Calculated properties

Pd$_2$RhFe (space group #123) / r2SCAN meta-GGA / density of states within about 0.2 eV of the Fermi level: 0.630 states/eV per atom / mean Fermi velocity: 4.399 10⁵ m/s / spin polarisation near the Fermi level: -14.22 % / shear modulus (Hill average): 86.15 GPa / Young's modulus (Hill average): 226.2 GPa / elastic constant C11: 270.6 GPa
GaFeSc$_2$C (space group #123) / r2SCAN meta-GGA / calculated band gap: 0.00 eV